r²SCAN+D3(BJ) run on RbPbI2Br in #123, at a pressure of 1.5 GPa (remark: doubtful: it includes the strain energy of another functional's geometry) finished: enthalpy relative to the Pmmm phase = 24.55 meV/atom